First-principles data

Ti₄Ag₃SrO₁₂ (space group Im-3) / r2SCAN / number of electrons in occupied 4d states per Ag atom 9.4 / normalized first moment of the occupied Ag 4d projected density of states about the VBM -3.29 eV / number of electrons in occupied 3d states per Ti atom 1.9 / normalized first moment of the occupied Ti 3d projected density of states about the VBM -4.04 eV / number of electrons in occupied 2p states per O atom 5.0 / normalized first moment of the occupied O 2p projected density of states about the VBM -3.23 eV
CuC5O2N2H3Br (space group Pmc21) / r²SCAN+rVV10 / mass per unit volume 2.64 g/cc